ScNiRh4Ga2 [P4/mmm, No. 123]; DFT (r2SCAN); Ni–Rh nearest-neighbor distance 2.57 Å; Rh–Ga nearest-neighbor distance 2.57 Å; Sc–Rh nearest-neighbor distance 2.67 Å
RbRuHCl6 [P-1, No. 2]; r2SCAN+rVV10; calculated min. direct gap 0.49 eV
LiMnPuO6 [P-31c, No. 163]; r2SCAN+U; net spin moment 0.44 μB per atom
BeGa2S4 [I-42m, No. 121]; DFT (r2SCAN); energy separation between the two highest valence bands 0.00 eV